Compound & Space group & System & Method & Remark & Principal ⁶⁹Ga hyperfine value (smallest in size) [MHz] & Principal ⁶⁹Ga hyperfine value (middle in size) [MHz] & Principal ⁶⁹Ga hyperfine value (largest in size) [MHz] \\
\hline
zinc-blende GaAs & F-43m & Pt on Ga's site, charge -2, spin 1/2, about Cs symmetry, nucleus: Ga with 4 As at 2.44 to 2.48 Å, 4.02 Å from the atom with the most spin, mean of 2 alike & HSE & the isotropic part lacks core polarization & 35.9 & 38.7 & 47.4 \\
wurtzite GaN & P6$_3$mc & In substituting for Ga neighboring the F interstitial ($\mathrm{In_{Ga}}$–$\mathrm{F_{i}}$), charge 0, spin 1/2, about C1 symmetry, nucleus: Ga with 4 N at 1.93 to 1.95 Å, 4.54 Å from the atom with the most spin & HSE & this charge is never the stable one; the isotropic part lacks core polarization & 13.2 & 13.3 & 22.6 \\